Computed values

compound  symmetry  case  method  remark  result
the reaction CCCH2O* → CCCHO* + H* on Cu(111)  -  -  RPBE//rev-vdW-DF2  not checked against measurements  surface reaction energy ΔE, each adsorbate in its own cell 0.12 eV
Si–N bond cleavage by aqueous HF2⁻ in the silicon nitride cluster model Si(NH2)2F-NHSiH3  -  4 extra explicit H2O, [etchant] = 1 M, associative alternative to the lowest pathway found  ωB97M-V/C-PCM//B3LYP-D4  this method missed its lab check; ωB97M-V's Si-N barriers are far below those from measured etch rates  Δ‡G at 25 °C (greatest increase from the reactants or any preceding local minimum) 49.5 kJ mol⁻¹
diamond cubic Si  Fd-3m, No. 227  N_Si–Au_Si complex, charge 0, spin 1, about C3v symmetry, nucleus: Au with 3 Si at 2.41 Å, part of the defect and with the most spin  HSE06 hybrid DFT  the ground state is unsure  spin-up minus spin-down electron count in the atom's Voronoi cell 0.393 electrons; atomic s spin population ρs (PAW sphere) -0.010 electrons; p-orbital spin population in the atom's PAW sphere 0.176 electrons; integrated d spin density inside the atomic PAW sphere 0.083 electrons
Cl adatom on Mo(110) precovered with 6.2 I atoms per nm²  -  slab area 1.12 × 10⁻¹⁴ cm² per cell  rev-vdW-DF2  -  d_min(Cl–Mo), adsorbate Cl to surface Mo 2.45 Å
wurtzite GaN with Y on 16.7% of the cation sites  -  (0001) film at +3% biaxial strain, one quasi-random Ga40Y8N48 cell, uniform polarization reversal through the layered hexagonal structure  r2SCAN+rVV10  -  spontaneous polarisation along c, taken as half the switched charge 107.2 μC/cm2; average relative displacement of anions and cations on polarization reversal 1.093 Å; effective charge per anion over the polarisation reversal path -3.11 e
B-doped layered hexagonal Al0.75Sc0.25N (8.33% of cation sites, layers held flat)  -  epitaxially strained to the (0001) plane of the wurtzite phase at -1% biaxial strain, single Al32Sc12B4N48 SQS  HSE06 on r2SCAN+rVV10 geometries  this method missed its lab check  calculated E_gap (counting any defect levels) 3.08 eV
gaseous SiBr2  -  10 Pa in 100 Pa of N2  unimolecular rate theory on ωB97M-V//PBE0-D3(BJ)  this method missed its lab check on main-group rates  log₁₀ k_uni,tot (s⁻¹), upper bound for one-step decomposition at T = 100 °C -39.8; log₁₀ k_uni,tot (s⁻¹), upper bound for one-step decomposition at T = 200 °C -29.4; log₁₀ k_uni,tot (s⁻¹), upper bound for one-step decomposition at T = 300 °C -22.6; log₁₀ k_uni,tot (s⁻¹), upper bound for one-step decomposition at T = 400 °C -17.9
SnO2:Ce (P42/mnm, 6.25% of the Sn sublattice, [Ce] = 1.7×10²¹ cm⁻³)  -  periodic array of neutral dopants, at the undoped r2SCAN lattice, site symmetry mmm  r2SCAN meta-GGA  not checked against measurements  mean nearest-neighbour distance of cerium 2.199 Å; d_min(Ce–NN) 2.182 Å; largest first-shell Ce–neighbor separation 2.208 Å; Ce off-center displacement 0.00 Å; average nearest-neighbor distance of the replaced atom in the undoped crystal 2.064 Å
the aqueous equilibrium [Ga(H2O)6]³⁺ + C2H3O3⁻ ⇌ [Ga(C2H3O3)(H2O)4]²⁺ + 2 H2O  -  ligand, in any protonation state: glycolate  DLPNO-CCSD(T)/CBS//B3LYP-D4 plus ωB97M-V/SMD solvation with no outer waters  the same calculation in ωB97M-V/SMD missed its lab check; the method's mean absolute error on like measurements is 9.5 log units  log K for binding at 25 °C 14.3
(2×2) phase of fcc-site O on Ir(111) at 1/4 ML coverage  -  C atom (bonded to 3 F and C; one of 2 alike) of intact adsorbed hexafluoroacetylacetone (enol), adsorption density 0.98 nm⁻²  RPBE ΔSCF on r2SCAN+rVV10 geometries  its lab check passed, but had no case like this; a bond of the surface opens  binding energy of the C 1s photoemission line (zero at the Fermi level, calibrated using one measured line) 291.28 eV
Ru(0001) with a 0.25 ML p(2×2) O overlayer in hcp hollow sites  -  reaction Hf(NMe2)4 → Hf(NMe2)3* + NMe2* (dissociative adsorption), slab model with a 1.01 nm² lateral cell  r2SCAN+rVV10  -  ZPE contribution to the adsorption energy of the precursor state before reaction 0.02 eV; change in zero-point energy from the separated reactants to the product 0.00 eV
gas-phase dissociative ionization e⁻ + InMe(O2CH) → InMe + O2CH⁺ (rearranged) + 2 e⁻  -  -  PBE0-D3(BJ)//ωB97X-D3(BJ)  not checked against measurements  0 K thermochemical threshold energy 10.55 eV
a free-standing (110) film of 6 cation layers cut from tetragonal (P42/nmc) HfO2  -  indexed on a 3.6 × 3.6 × 5.2 Å cell, with 1 × (3 O replaced by 2 N) on each face per 26 Å² cell  PBEsol on r2SCAN+rVV10 geometries  not checked against measurements; it may have no barrier to the lower form; the bare film was held to its symmetry; only metastable  reaction energy ΔE of the bare slab with NH3, giving off H2O, per 3 O removed and 2 N incorporated (ΔE < 0 favourable) 4.279 eV
diamond-cubic Ge  Fd-3m  vacancy of Ge next to interstitial H, at the measured lattice, charge -3, atom: Ge with 1 H at 1.54 Å and 3 Ge at 2.43 to 2.44 Å, 1.5 Å from the defect  r2SCAN ΔSCF  such values missed their lab check; one k-point can split like atoms by about 0.3 eV  ΔEB(Ge 2p) relative to the perfect crystal -0.61 eV; Ge 2p BE shift due to initial-state effects, relative to the perfect lattice -0.69 eV; final-state contribution to the Ge 2p core-level shift relative to the perfect crystal 0.08 eV
Sc-doped wurtzite AlN with Sc on 41.7% of cation sites, confined to alternate (0001) planes  -  Al28Sc20N48 cell at its equilibrium lattice parameters  HSE06 hybrid DFT  -  a-axis lattice constant 3.289 Å; c-axis lattice constant 5.101 Å
CHCHCHC* on γ-TiAl(110) with Al termination  -  -  rev-vdW-DF2  -  d_min(C–Ti), adsorbate C to surface Ti 2.05 Å; d_min(C–Al), adsorbate C to surface Al 2.09 Å; d_min(H–Ti), adsorbate H to surface Ti 2.13 Å; longest intra-adsorbate C-C bond length 1.46 Å; longest C-H bond length in the adsorbate 1.13 Å
amorphous In2O3 (a-In2O3)  -  O atom (bonded to 4 In; 3.37 Å from the defect) at interstitial H (charge +1; as a hydroxyl; nearest metals In at 2.5 Å, In at 2.6 Å, In at 2.9 Å, In at 3.1 Å and In at 3.3 Å)  LAK on r2SCAN geometries  such values missed their lab check; a learned potential made the glass; the structure isn't a minimum in HSE06  oxygen-17 quadrupolar coupling C_Q 1.43 MHz
Ti5Si3  P63/mcm  dissolved Ni, rich limits set by the pure elements or spontaneous vacancies, ignoring other compounds  RPBE on r2SCAN geometries  the same calculation in r2SCAN missed its lab check; a lower electronic state may exist; this route is in doubt  Q (V_Ti mechanism, equilibrium, Ti-rich, from the most stable site) 6.26 eV; equilibrium Ea for Ti-vacancy-assisted diffusion from the ground-state site, Si-rich 3.75 eV
O_i in amorphous InGaZnO4 with a low mass density of 4.75 g/cm³  -  at a site where it rests at charge 0 as a peroxide ion, with O bonded to Ga at 1.84 Å, and O bonded to Zn at 1.90 Å, In at 2.18 Å  HSE06 hybrid DFT  a learned potential made the glass; not checked against measurements, and a related check on crystals missed; a single hole may be bound too weakly; one site in one model  (0/−1) level's depth below the conduction band minimum 0.52 eV; (−1/−2) level's depth below the conduction band minimum 1.33 eV; (0/−1) level relative to the valence band maximum 2.06 eV; (−1/−2) level relative to the valence band maximum 1.26 eV
gas-phase ion-pair formation e⁻ + ZnH(hmds) → Zn(hmds)⁺ + H⁻ + e⁻  -  hmds: bis(trimethylsilyl)amido  r2SCAN-D4//ωB97X-D3(BJ)  not checked against measurements  0 K thermochemical threshold energy 10.04 eV
zinc blende AlN with B on 25% of the cation sites  -  stress-free, one quasi-random Al36B12N48 cell  r2SCAN+rVV10  -  average effective coordination number of Al 4.0; average bond length of Al 1.869 Å; average effective coordination number of B 3.9; average bond length of B 1.646 Å; average effective coordination number of N 3.6; average bond length of N 1.783 Å
amorphous 1:4:1 indium-gallium-zinc oxide  -  O atom (bonded to 1 In and 2 Ga at 1.81 to 2.15 Å), pristine, quenched model 1  r2SCAN with semicore states  such values missed their lab check; a learned potential made the glass  oxygen-17 quadrupolar coupling C_Q 5.11 MHz
bare β-Si3N4(0001)  -  surface Si atom (bonded to 3 N, and to Cl of the adsorbate; 0.2 Å below the adsorbate-free surface's top heavy atom) beside reacted SiMe3Cl (split into C3H8Si (on N and Si), H (on N) and Cl (on Si)), coverage 0.67 per nm²  r2SCAN ΔSCF on r2SCAN+rVV10 geometries  its lab check passed, but had no case like this; the surface is metastable, as it has a lower form; other products may be lower  Si 2p3/2 BE (vs. E_vac of the adsorbate-free surface, one-point calibration to experiment) 107.59 eV; ΔEB(Si 2p3/2) relative to the substrate line 0.78 eV; initial-state part of BE(Si 2p3/2) − BE(substrate Si 2p3/2) 0.76 eV; final-state relaxation term in BE(Si 2p3/2) − BE(substrate Si 2p3/2) 0.02 eV
reaction CH3CH* → CH3C* + H* on Si-terminated ZrSi2(021) (axes c < a < b)  -  -  r2SCAN+rVV10//rev-vdW-DF2  not checked against measurements  surface reaction energy ΔE, each adsorbate in its own cell -0.33 eV
fragmentation of cyclo[CH(SiH3)CHCHCHCH] into cyclopentadienyl and SiH3 (all species adsorbed) on the Si-terminated (10-11) plane of MoSi2 in its hexagonal phase  -  -  RPBE//rev-vdW-DF2  not checked against measurements  surface reaction energy ΔE, each adsorbate in its own cell 0.00 eV
a free-standing (101) film of 6 cation layers cut from tetragonal (P42/nmc) ZrO2  -  indexed on a 3.6 × 3.6 × 5.2 Å cell, bare, doped with 1 Si for Zr per 45 Å² cell, dopants in the outermost cation layer  r2SCAN on r2SCAN+rVV10 geometries  the same calculation in r2SCAN+rVV10 missed its lab check  segregation energy, E(Si at this site) − E(Si at slab center) -0.152 eV per Si
gas-phase reaction SiCl3(O2CH) → SiHCl3 + CO2  -  -  ωB97M(2)//PBE0-D3(BJ)  not checked against measurements  molar enthalpy of reaction, Δ_rH_m, at 298 K 56.3 kJ mol⁻¹
ordered Si0.5Ge0.5  F-43m, No. 216  primary knock-on germanium atom, individual trajectory, 144-atom cell, T = 0 K, struck atom bound to 4 Si atoms and given 11.9 eV of kinetic energy, directed about 3° from [-1-1-1] and 3° from the direction of a bonding partner, Si atom 2.4 Å forward along the recoil axis at a lateral offset of 0.1 Å  RPBE on r2SCAN geometries  not checked against measurements  total formation energy of the relaxed residual defects 5.94 eV
bare Rh(111) surface  -  As atom (bonded to 3 H, and to Rh of the surface) of intact adsorbed AsH3, adsorption density 1.01 nm⁻²  PBEsol ΔSCF on r2SCAN+rVV10 geometries  its lab check passed, but had no case like this; its calibration, in a metal, may not carry over; at best metastable, as a reacted form is lower  binding energy of the As 3d5/2 photoemission line (zero at the Fermi level, calibrated using one measured line) 42.36 eV
C  Fd-3m, No. 227  F_C defect, charge -1, spin 1, about C3v symmetry, nucleus: C with 4 C at 1.53 to 1.55 Å, 2.34 Å from the atom with the most spin, mean of 6 alike  HSE06 hybrid DFT  -  A(¹³C) principal value (smallest in magnitude) 12.7 MHz; intermediate-magnitude principal value of the ¹³C hyperfine tensor 12.9 MHz; principal ¹³C hyperfine coupling constant of largest magnitude 17.5 MHz; core contribution to A_iso(¹³C) -1.23 MHz
Sr and Si co-doped wurtzite GaN (4.17% and 4.17% of cation sites, respectively)  -  zero external stress, random alloy modelled by one Ga44Sr2Si2N48 SQS  r2SCAN meta-GGA  the same calculation in r2SCAN+rVV10 missed its lab check  ordinary component of the high-frequency dielectric tensor, E ⊥ c 5.43; electronic dielectric constant along [0001] 5.58
reaction [Ti(H2O)6]³⁺ + Cl⁻ ⇌ [TiCl(H2O)5]²⁺ + H2O in aqueous solution  -  -  ωB97M-V/C-PCM//B3LYP-D4 with no outer waters  the same calculation in ωB97M-V/SMD missed its lab check  log K for binding at 25 °C 11.5